Calculated properties

| Compound | Symmetry | Method | Result |
|---|---|---|---|
| monoclinic MnTa2Se6 | C2/m | r²SCAN+rVV10 | mean atoms-in-molecules (AIM) charge on Mn 1.15 e; mean atoms-in-molecules (AIM) charge on Ta 1.73 e; mean atoms-in-molecules (AIM) charge on Se -0.77 e |
| orthorhombic Rb2CuHgCl5 | Cmc21 | r²SCAN+rVV10 | mean atoms-in-molecules (AIM) charge on Rb 0.86 e; mean atoms-in-molecules (AIM) charge on Cu 0.64 e; mean atoms-in-molecules (AIM) charge on Hg 0.92 e; mean atoms-in-molecules (AIM) charge on Cl -0.66 e |
| Ba2PdZn3Ga4 | P-4m2 | r2SCAN | mean atoms-in-molecules (AIM) charge on Ba 1.23 e; mean atoms-in-molecules (AIM) charge on Pd -0.76 e; mean atoms-in-molecules (AIM) charge on Zn -0.26 e; mean atoms-in-molecules (AIM) charge on Ga -0.23 e |
| cubic NaPt3O4 | Pm-3n | r2SCAN | mean atoms-in-molecules (AIM) charge on Na 0.88 e; mean atoms-in-molecules (AIM) charge on Pt 1.00 e; mean atoms-in-molecules (AIM) charge on O -0.97 e |
| InV9S12 | R-3 | r2SCAN | mean atoms-in-molecules (AIM) charge on In 0.81 e; mean atoms-in-molecules (AIM) charge on V 1.42 e; mean atoms-in-molecules (AIM) charge on S -1.13 e |
| tetragonal YRhGa4Al | P4/mmm | r2SCAN | mean atoms-in-molecules (AIM) charge on Y 1.46 e; mean atoms-in-molecules (AIM) charge on Rh -1.07 e; mean atoms-in-molecules (AIM) charge on Ga -0.09 e; mean atoms-in-molecules (AIM) charge on Al -0.02 e |
| orthorhombic TaW4Mo3 | Pmmm | r2SCAN | mean atoms-in-molecules (AIM) charge on Ta 0.74 e; mean atoms-in-molecules (AIM) charge on W -0.23 e; mean atoms-in-molecules (AIM) charge on Mo 0.06 e |
| orthorhombic KLiThS3 | Cmcm | r²SCAN+rVV10 | mean atoms-in-molecules (AIM) charge on K 0.84 e; mean atoms-in-molecules (AIM) charge on Li 0.87 e; mean atoms-in-molecules (AIM) charge on Th 2.36 e; mean atoms-in-molecules (AIM) charge on S -1.35 e |
| Sr4P | Pm-3m | r²SCAN+rVV10 | mean atoms-in-molecules (AIM) charge on Sr 0.55 e; mean atoms-in-molecules (AIM) charge on P -2.20 e |
| monoclinic Sm4Mg3Co2 | P2/m | r2SCAN | mean atoms-in-molecules (AIM) charge on Sm 0.92 e; mean atoms-in-molecules (AIM) charge on Mg -0.03 e; mean atoms-in-molecules (AIM) charge on Co -1.79 e |
| RbKAgSb | P21/m | r²SCAN+rVV10 | mean atoms-in-molecules (AIM) charge on Rb 0.73 e; mean atoms-in-molecules (AIM) charge on K 0.74 e; mean atoms-in-molecules (AIM) charge on Ag -0.34 e; mean atoms-in-molecules (AIM) charge on Sb -1.13 e |
| tetragonal zinc thioaluminate | P-42m | r2SCAN | mean atoms-in-molecules (AIM) charge on Zn 0.97 e; mean atoms-in-molecules (AIM) charge on Al 2.34 e; mean atoms-in-molecules (AIM) charge on S -1.41 e |
| monoclinic Ag3Cr2TiSe6 | C2/m | r2SCAN | mean atoms-in-molecules (AIM) charge on Ag 0.28 e; mean atoms-in-molecules (AIM) charge on Cr 1.27 e; mean atoms-in-molecules (AIM) charge on Ti 1.64 e; mean atoms-in-molecules (AIM) charge on Se -0.83 e |
| orthorhombic AgBi2SbS5 | Cmc21 | r²SCAN+rVV10 | mean atoms-in-molecules (AIM) charge on Ag 0.43 e; mean atoms-in-molecules (AIM) charge on Bi 1.33 e; mean atoms-in-molecules (AIM) charge on Sb 1.22 e; mean atoms-in-molecules (AIM) charge on S -0.86 e |
| tetragonal Fe2MoSi | P4/mmm | r2SCAN | mean atoms-in-molecules (AIM) charge on Fe -0.08 e; mean atoms-in-molecules (AIM) charge on Mo 0.30 e; mean atoms-in-molecules (AIM) charge on Si -0.14 e |
| tetragonal TiPt9Ga2 | P4/mmm | r2SCAN | mean atoms-in-molecules (AIM) charge on Ti 1.71 e; mean atoms-in-molecules (AIM) charge on Pt -0.41 e; mean atoms-in-molecules (AIM) charge on Ga 0.97 e |
| rhombohedral KLaO2 | R-3m | r2SCAN | mean atoms-in-molecules (AIM) charge on K 0.81 e; mean atoms-in-molecules (AIM) charge on La 2.04 e; mean atoms-in-molecules (AIM) charge on O -1.42 e |
| FrSc5Se8 | C2/m | r²SCAN+rVV10 | mean atoms-in-molecules (AIM) charge on Fr 0.83 e; mean atoms-in-molecules (AIM) charge on Sc 1.80 e; mean atoms-in-molecules (AIM) charge on Se -1.23 e |
| hexagonal EuZnSi | P63/mmc | r2SCAN | mean atoms-in-molecules (AIM) charge on Eu 1.35 e; mean atoms-in-molecules (AIM) charge on Zn -0.27 e; mean atoms-in-molecules (AIM) charge on Si -1.08 e |
| tetragonal CaRu2Ga2C | P4/mmm | r2SCAN | mean atoms-in-molecules (AIM) charge on Ca 1.40 e; mean atoms-in-molecules (AIM) charge on Ru -0.15 e; mean atoms-in-molecules (AIM) charge on Ga -0.06 e; mean atoms-in-molecules (AIM) charge on C -0.97 e |
| monoclinic Li4BiGaO6 | C2 | r2SCAN | mean atoms-in-molecules (AIM) charge on Li 0.91 e; mean atoms-in-molecules (AIM) charge on Bi 2.56 e; mean atoms-in-molecules (AIM) charge on Ga 1.95 e; mean atoms-in-molecules (AIM) charge on O -1.35 e |
| rhombohedral Ag6MoF12 | R-3 | r2SCAN | mean atoms-in-molecules (AIM) charge on Ag 0.88 e; mean atoms-in-molecules (AIM) charge on Mo 2.88 e; mean atoms-in-molecules (AIM) charge on F -0.68 e |
| tetragonal Nb8Pt | I4/mmm | r2SCAN | mean atoms-in-molecules (AIM) charge on Nb 0.21 e; mean atoms-in-molecules (AIM) charge on Pt -1.71 e |
| Rh2CuZn3 | Cmmm | r2SCAN | mean atoms-in-molecules (AIM) charge on Rh -0.57 e; mean atoms-in-molecules (AIM) charge on Cu -0.01 e; mean atoms-in-molecules (AIM) charge on Zn 0.38 e |